* CdHg2 (space group I4/mmm, No. 139): r2SCAN net spin moment 0.0 μB per atom
* Sn2AgTh (space group P4/mmm, No. 123): r2SCAN net spin moment 0.0 μB per atom
* BiPd2Ba (space group Pmmn, No. 59): r2SCAN+rVV10, from the Fermi surface average plasma frequency 3.45 eV
* InLa4Sb2 (space group I-42d, No. 122), (001)-oriented surface: r2SCAN+rVV10 surface energy 1.0 J m-2
* Cu2ZnSiS4 (space group Pmn21): AMSET without the carriers' screening of phonons (r2SCAN's bands fitted to HSE06's, with spin-orbit coupling) hole mobility at p = 10¹⁹ cm⁻³ and 300 K (AMSET) 19 cm² V⁻¹ s⁻¹
* InSbTe3 (space group R3m): HSEsol calculated energy band gap 0.7 eV
* ZnNi4Zr (space group F-43m, No. 216): r2SCAN, for the best-conducting or the mean polarisation (remark: above a zero of ε1 at 0.30 eV that is too damped to count) lowest plasmon resonance energy (max-conductivity or avg. polarization) 14.87 eV
* Cs4P2Se9 (space group C2/c, No. 15): AMSET without the carriers' screening of phonons (r2SCAN's bands fitted to HSE06's, with spin-orbit coupling) p-type carrier mobility at 600 K computed with AMSET 0.0 cm² V⁻¹ s⁻¹, p-type PF_max (AMSET, 600 K) 0.2 μW/(cm K²), S (AMSET, p = 10¹⁹ cm⁻³, T = 600 K) 564 μV/K, figure of merit zT at 600 K and optimal hole doping, using an assumed value of κ_l 0.01, second-best-axis μ_p at 600 K computed with AMSET 0.0 cm² V⁻¹ s⁻¹, 1/τ_POP (holes, pure crystal, 600 K) 1334.3 per ps
* InAsTe3 (space group R3m, No. 160): HSE06 calculated smallest direct band-gap energy E_g,dir 0.91 eV
* zinc-blende AlAs: DD-RSH-CAM with spin-orbit coupling offset of the lowest direct gap above the band gap calculated with DD-RSH-CAM 0.87 eV
* MnK2Te2 (space group Ibam, No. 72): Meep, on r2SCAN with the gap of HSE06 wire-grid extinction ratio (ER) at λ = 248 nm 21.9 dB, WGP transmittance at 248 nm 51 %
* YInTe3 (space group Ama2): G0W0 from r2SCAN onset of fast impact ionization (II) by conduction electrons in one-shot GW 5.05 eV, calculated G0W0 quasiparticle gap used in the ionisation rate calculation 1.80 eV, onset of fast hole impact ionization (II) in one-shot GW 4.7 eV, G0W0 electron lifetime at 15 eV above the CBM 0.51 fs
* Th2AsN2 (space group P-3m1, No. 164): rev-vdW-DF2 net spin moment 0.0 μB per atom
* GaCo4Mn2Ge (space group P4/mmm, No. 123): r2SCAN, with independent particles imaginary part of the film's refractive index at 248 nm 2.00, thin-film refractive index (n) at λ = 248 nm 1.91
* ordered BeGeAs0.5P1.5 (space group C2, No. 5): HSE06 aa component of the lattice thermal conductivity tensor at 300 K (phonon Boltzmann equation, DFT-HSE06) 58.69 W/m·K, phononic thermal conductivity κ_ph parallel to the crystallographic b axis at 300 K from the BTE at the HSE06 level 53.24 W/m·K, phonon thermal conductivity along c at 300 K from Boltzmann transport calculations with the HSE06 hybrid functional 54.93 W/m·K, MFP below which phonons contribute 50% of κ_lat at 300 K (HSE06, BTE) 506.0 nm, isotropic average of κ_l at 300 K in the absence of isotopic disorder (HSE06 Boltzmann transport calculation) 62.81 W/m·K, four-phonon scattering fraction for heat-carrying phonons at 300 K (BTE, HSE06) 5.0 %
* Sr2N (space group R-3m, No. 166): r2SCAN, from the Fermi surface average plasma frequency 2.61 eV